Task: estimate the r2SCAN meta-GGA result for the recoil ejection of AlF from the surface of initially clean Al(110) surface with F at a coverage of 8.9 × 10¹⁴ cm⁻² (kick along the outward normal to the group AlF as a whole, which has 4 Al-F and 1 Al-Al bonds to the surface and whose Al lies 1.43 Å below the highest atom, 0.90 nm² cell at 0 K).
Answer: mean length of its Al-F bonds to the surface before the kick 1.81 angstrom, length of its Al-Al bond to the surface (before the kick) 2.87 Å, Al-F bond length within the group before the kick 1.63 angstrom, net Bader charge on the group before the kick 1.70 e, Bader effective charge of the struck aluminum atom before momentum transfer 2.53 e and average QTAIM charge of the Al atoms directly bonded to it before the impulse 2.53 e